Computed values

amorphous indium-gallium oxide (1:5 In:Ga), O atom (bonded to 3 Ga; 2.88 Å from the defect) at an O vacancy holding one H (charge +1; as H on metal; the missing O was bonded to 3 Ga; nearest metals Ga at 1.7 Å, Ga at 2.1 Å, Ga at 2.2 Å, Ga at 3.4 Å and Ga at 3.6 Å) | r2SCAN meta-GGA (remark: such values missed their lab check; a learned potential made the glass; the structure isn't a minimum in HSE06) | ¹⁷O C_Q: 6.97 MHz | asymmetry parameter of the nuclear quadrupole interaction: 0.08
amorphous In-Zn oxide (In:Zn = 1:5), O atom (bonded to 2 In and 2 Zn at 1.95 to 2.37 Å), defect-free, quenched sample 4 | r2SCAN meta-GGA (remark: such values missed their lab check; a learned potential made the glass) | ¹⁷O C_Q: -2.15 MHz | asymmetry parameter of the nuclear quadrupole interaction: 0.74
amorphous Ga-Zn oxide (Ga:Zn = 5:1), O atom (bonded to 2 Ga and 2 Zn; to 2 Ga and 1 Zn without the defect; 3.91 Å from the defect) at interstitial H (charge -1; as a hydroxyl; nearest metals Zn at 2.5 Å, Ga at 2.5 Å, Zn at 2.6 Å, Ga at 2.8 Å and Ga at 3.0 Å) | LAK on r2SCAN geometries (remark: such values missed their lab check; a learned potential made the glass; metals trap two of the electrons) | ¹⁷O C_Q: -3.21 MHz
amorphous indium-gallium oxide (2:1 In:Ga), O atom (bonded to 2 In and 1 Ga; 3.58 Å from the defect) at an O vacancy with one H 4.4 Å away (charge +1; as H on metal; the missing O was bonded to 1 In and 2 Ga; the metals nearest to the vacant site are Ga at 2.1 Å, Ga at 2.5 Å, In at 2.7 Å, In at 3.1 Å and Ga at 3.2 Å) | r2SCAN meta-GGA (remark: such values missed their lab check; a learned potential made the glass) | ¹⁷O C_Q: 4.11 MHz | asymmetry parameter of the nuclear quadrupole interaction: 0.29
amorphous In-Zn oxide (In:Zn = 1:3), O atom (bonded to 2 In and 2 Zn at 1.89 to 2.19 Å), defect-free, quenched sample 6 | r2SCAN meta-GGA (remark: such values missed their lab check; a learned potential made the glass) | ¹⁷O C_Q: 0.63 MHz | asymmetry parameter of the nuclear quadrupole interaction: 0.37
a-InGaZnO (In:Ga:Zn = 2:1:3), O atom (bonded to 1 In, 1 Ga and 2 Zn at 1.93 to 2.30 Å), defect-free, melt-quenched sample 5 | HSE06 on r2SCAN geometries (remark: such values missed their lab check; a learned potential made the glass) | ¹⁷O C_Q: -2.05 MHz
amorphous In-Ga-Zn oxide (In:Ga:Zn = 1:4:1), O atom (bonded to 1 In, 1 Ga and 1 Zn; to 1 In and 2 Ga without the defect; 3.16 Å from the defect) at interstitial H (charge -1; as a hydroxyl; nearest metals In at 2.4 Å, Ga at 2.5 Å, Ga at 2.7 Å, In at 2.8 Å and In at 2.8 Å) | r2SCAN meta-GGA (remark: such values missed their lab check; a learned potential made the glass; metals trap two of the electrons, and in HSE06 such forms are almost never as stable as charge +1; includes a lasting rearrangement of the glass) | ¹⁷O C_Q: 5.70 MHz | asymmetry parameter of the nuclear quadrupole interaction: 0.21
a-InGaZnO (In:Ga:Zn = 3:2:1), O atom (bonded to 1 In, 1 Ga and 2 Zn; 2.87 Å from the defect) at an O vacancy holding one H (charge +1; as H on metal; the missing O was bonded to 1 In, 1 Ga and 2 Zn; nearest metals Ga at 1.9 Å, Zn at 2.3 Å, In at 2.5 Å, Zn at 2.6 Å and Ga at 3.2 Å) | HSE06 on r2SCAN geometries (remark: such values missed their lab check; a learned potential made the glass; includes a lasting rearrangement of the glass) | ¹⁷O C_Q: -2.03 MHz
a-InGaZnO (In:Ga:Zn = 3:1:1), O atom (bonded to 2 In and 1 Ga; 2.15 Å from the defect) at interstitial H (charge -1; as H on metal; nearest metals In at 1.8 Å, In at 1.9 Å, In at 3.1 Å, In at 3.3 Å and Ga at 3.4 Å) | LAK on r2SCAN geometries (remark: such values missed their lab check; a learned potential made the glass; usually not the lowest form at this charge) | ¹⁷O C_Q: 4.18 MHz
amorphous gallium-zinc oxide (2:1 Ga:Zn), O atom (bonded to 2 Ga and 1 Zn at 1.83 to 2.14 Å), defect-free, melt-quenched sample 6 | HSE06 on r2SCAN geometries (remark: such values missed their lab check; a learned potential made the glass; the sign means little, as η is near 1) | ¹⁷O C_Q: 3.75 MHz
amorphous indium-zinc oxide (2:1 In:Zn), O atom (bonded to 2 In and 1 Zn; to 3 In and 1 Zn without the defect; 3.34 Å from the defect) at interstitial H (charge -1; as a hydroxyl; nearest metals Zn at 2.4 Å, In at 2.6 Å, In at 2.7 Å, Zn at 2.8 Å and In at 2.9 Å) | r2SCAN meta-GGA (remark: such values missed their lab check; a learned potential made the glass; it may ionize in a larger cell; metals trap two of the electrons, and in HSE06 such forms are almost never as stable as charge +1; includes a lasting rearrangement of the glass) | ¹⁷O C_Q: 3.35 MHz | asymmetry parameter of the nuclear quadrupole interaction: 0.38
amorphous gallium-zinc oxide (1:5 Ga:Zn), O atom (bonded to 4 Zn at 1.96 to 2.03 Å) (the 3rd highest in coupling of 3 such), defect-free, melt-quenched sample 7 | r2SCAN meta-GGA (remark: such values missed their lab check; a learned potential made the glass) | ¹⁷O C_Q: -2.59 MHz | asymmetry parameter of the nuclear quadrupole interaction: 0.45
amorphous In-Ga oxide (In:Ga = 1:1), O atom (bonded to 3 In and 1 Ga; 2.85 Å from the defect) at an O vacancy with one H 3.2 Å away (charge -1; as H on metal; the missing O was bonded to 1 In and 2 Ga; the metals nearest to the vacant site are In at 1.7 Å, Ga at 1.7 Å, Ga at 2.2 Å, Ga at 2.6 Å and Ga at 3.5 Å) | LAK on r2SCAN geometries (remark: such values missed their lab check; a learned potential made the glass; metals trap two of the electrons, and in HSE06 such forms are almost never as stable as charge +1; includes a lasting rearrangement of the glass) | ¹⁷O C_Q: -2.44 MHz
amorphous InGaZnO4 cooled from the melt at 3 K/ps, O atom (bonded to 2 In and 1 Zn; 3.46 Å from the defect) at an O vacancy holding one H (charge -1; as H on metal; the missing O was bonded to 2 In and 2 Zn; nearest metals In at 1.7 Å, Zn at 1.9 Å, In at 2.1 Å, Zn at 2.4 Å and Ga at 3.4 Å) | LAK on r2SCAN geometries (remark: such values missed their lab check; a learned potential made the glass; it may ionize in a larger cell; metals trap two of the electrons, and in HSE06 such forms are almost never as stable as charge +1) | ¹⁷O C_Q: 5.40 MHz
amorphous indium-zinc oxide (1:2 In:Zn), O atom (bonded to 2 In and 2 Zn; 2.49 Å from the defect) at an O vacancy with two H 4.1 and 4.2 Å away (charge 0; as two H on metals; the missing O was bonded to 4 In; the metals nearest to the vacant site are In at 2.3 Å, In at 2.6 Å, In at 2.6 Å, In at 2.8 Å and Zn at 3.0 Å) | r2SCAN meta-GGA (remark: such values missed their lab check; a learned potential made the glass) | ¹⁷O C_Q: 2.87 MHz | asymmetry parameter of the nuclear quadrupole interaction: 0.09
a-InGaZnO (In:Ga:Zn = 2:1:2), O atom (of a hydroxyl; neighbours In at 2.12 Å (which has 6 O), In at 2.17 Å (5 O); H at 0.970 Å; 0.97 Å from the defect) at interstitial H (charge -1; as a hydroxyl; nearest metals In at 2.6 Å, In at 2.6 Å, Zn at 2.8 Å, In at 2.9 Å and Zn at 3.1 Å) | LAK on r2SCAN geometries (remark: such values missed their lab check; a learned potential made the glass; it may ionize in a larger cell; metals trap two of the electrons, and in HSE06 such forms are almost never as stable as charge +1) | ¹⁷O C_Q: -6.88 MHz | asymmetry parameter of the nuclear quadrupole interaction: 0.55
amorphous gallium-zinc oxide (1:2 Ga:Zn), O atom (bonded to 1 Ga and 3 Zn at 1.87 to 2.15 Å) (the lower in coupling of 2 such), defect-free, melt-quenched sample 5 | r2SCAN meta-GGA (remark: such values missed their lab check; a learned potential made the glass) | ¹⁷O C_Q: -3.47 MHz | asymmetry parameter of the nuclear quadrupole interaction: 0.12
a-InGaZnO (In:Ga:Zn = 1:3:6), O atom (bonded to 1 Ga and 3 Zn; 2.76 Å from the defect) at an O vacancy holding two H (charge 0; as two H on metals; the missing O was bonded to 1 Ga and 3 Zn; nearest metals Ga at 1.6 Å, Zn at 2.1 Å, Zn at 2.2 Å, Zn at 2.7 Å and Zn at 3.4 Å) | HSE06 on r2SCAN geometries (remark: such values missed their lab check; a learned potential made the glass) | ¹⁷O C_Q: 2.71 MHz
amorphous In-Ga-Zn oxide (In:Ga:Zn = 5:1:6), O atom (bonded to 3 In and 1 Zn; 3.97 Å from the defect) at interstitial H (charge +1; as a hydroxyl; nearest metals In at 2.5 Å, In at 2.6 Å, In at 2.7 Å, Ga at 2.7 Å and Zn at 3.0 Å) | HSE06 on r2SCAN geometries (remark: such values missed their lab check; a learned potential made the glass) | ¹⁷O C_Q: -2.44 MHz
a-InGaZnO (In:Ga:Zn = 2:3:1), O atom (bonded to 2 In and 1 Ga at 1.83 to 2.33 Å), defect-free, melt-quenched sample 4 | r2SCAN meta-GGA (remark: such values missed their lab check; a learned potential made the glass) | ¹⁷O C_Q: 4.46 MHz | asymmetry parameter of the nuclear quadrupole interaction: 0.69
non-crystalline Ga2O3, O atom (bonded to 3 Ga at 1.89 to 2.07 Å), defect-free, melt-quenched sample 6 | r2SCAN meta-GGA (remark: such values missed their lab check; a learned potential made the glass) | ¹⁷O C_Q: 4.46 MHz | asymmetry parameter of the nuclear quadrupole interaction: 0.28
non-crystalline In2O3, O atom (bonded to 3 In; 3.19 Å from the defect) at an O vacancy with one H 2.8 Å away (charge -1; as H on metal; the missing O was bonded to 4 In; the metals nearest to the vacant site are In at 1.8 Å, In at 2.1 Å, In at 2.1 Å, In at 2.6 Å and In at 3.7 Å) | r2SCAN meta-GGA (remark: such values missed their lab check; a learned potential made the glass; it may ionize in a larger cell; metals trap two of the electrons, and in HSE06 such forms are almost never as stable as charge +1) | ¹⁷O C_Q: 5.39 MHz | asymmetry parameter of the nuclear quadrupole interaction: 0.14
amorphous In-Zn oxide (In:Zn = 1:1), O atom (bonded to 1 In and 3 Zn; 2.56 Å from the defect) at an O vacancy with one H 2.3 Å away (charge -1; as H on metal; the missing O was bonded to 1 In and 3 Zn; the metals nearest to the vacant site are In at 1.5 Å, Zn at 1.7 Å, Zn at 1.9 Å, Zn at 2.4 Å and Zn at 3.4 Å) | HSE06 on r2SCAN geometries (remark: such values missed their lab check; a learned potential made the glass; it may ionize in a larger cell; metals trap two of the electrons, and in HSE06 such forms are almost never as stable as charge +1) | ¹⁷O C_Q: -1.69 MHz
a-InGaZnO (In:Ga:Zn = 1:2:1), O atom (bonded to 1 In and 2 Ga; to 1 In, 2 Ga and 1 Zn without the defect; 2.68 Å from the defect) at an O vacancy (charge 0; the missing O was bonded to 2 In, 1 Ga and 1 Zn; nearest metals Zn at 1.7 Å, In at 2.1 Å, In at 2.1 Å, Ga at 2.5 Å and In at 3.3 Å) | LAK on r2SCAN geometries (remark: such values missed their lab check; a learned potential made the glass) | ¹⁷O C_Q: 3.58 MHz
a-InGaZnO (In:Ga:Zn = 1:1:2), O atom (bonded to 2 In and 2 Zn; 3.19 Å from the defect) at an O vacancy with one H 4.3 Å away (charge -1; as H on metal; the missing O was bonded to 2 In and 2 Zn; the metals nearest to the vacant site are In at 1.7 Å, Zn at 1.9 Å, Zn at 2.0 Å, Zn at 2.6 Å and Zn at 3.3 Å) | r2SCAN meta-GGA (remark: such values missed their lab check; a learned potential made the glass; it may ionize in a larger cell; metals trap two of the electrons, and in HSE06 such forms are almost never as stable as charge +1; includes a lasting rearrangement of the glass) | ¹⁷O C_Q: -2.00 MHz | asymmetry parameter of the nuclear quadrupole interaction: 0.12
amorphous gallium-zinc oxide (1:1 Ga:Zn), O atom (bonded to 1 Ga and 3 Zn; 2.49 Å from the defect) at an O vacancy holding one H (charge -1; as H on metal; the missing O was bonded to 2 Ga and 2 Zn; nearest metals Ga at 1.1 Å, Ga at 1.7 Å, Zn at 2.3 Å, Zn at 2.4 Å and Zn at 3.5 Å) | LAK on r2SCAN geometries (remark: such values missed their lab check; a learned potential made the glass; metals trap two of the electrons) | ¹⁷O C_Q: -2.95 MHz
amorphous In-Ga-Zn oxide (In:Ga:Zn = 5:1:3), O atom (bonded to 2 In, 1 Ga and 1 Zn; 3.59 Å from the defect) at interstitial H (charge -1; as a hydroxyl; nearest metals Ga at 2.3 Å, Zn at 2.4 Å, In at 2.7 Å, Zn at 2.8 Å and In at 2.9 Å) | LAK on r2SCAN geometries (remark: such values missed their lab check; a learned potential made the glass; it may ionize in a larger cell; metals trap two of the electrons, and in HSE06 such forms are almost never as stable as charge +1; includes a lasting rearrangement of the glass) | ¹⁷O C_Q: 2.29 MHz
amorphous indium-gallium oxide (1:2 In:Ga), O atom (bonded to 3 Ga; 3.46 Å from the defect) at an O vacancy (charge 0; the missing O was bonded to 3 Ga; nearest metals Ga at 1.6 Å, Ga at 1.7 Å, Ga at 2.3 Å, Ga at 2.9 Å and Ga at 3.1 Å) | HSE06 on r2SCAN geometries (remark: such values missed their lab check; a learned potential made the glass) | ¹⁷O C_Q: 4.89 MHz
a-InGaZnO (In:Ga:Zn = 1:1:4), O atom (bonded to 3 Zn at 1.94 to 1.95 Å), defect-free, melt-quenched sample 6 | HSE06 on r2SCAN geometries (remark: such values missed their lab check; a learned potential made the glass; the sign means little, as η is near 1) | ¹⁷O C_Q: 2.17 MHz
amorphous indium-gallium oxide (3:1 In:Ga), O atom (bonded to 4 In at 2.11 to 2.31 Å), defect-free, melt-quenched sample 5 | HSE06 on r2SCAN geometries (remark: such values missed their lab check; a learned potential made the glass) | ¹⁷O C_Q: -2.38 MHz